compound; space group; theory; V/N [Å³ per atom]
Ca5Cu4AuN5; P42/m; DFT-r2SCAN; 15.6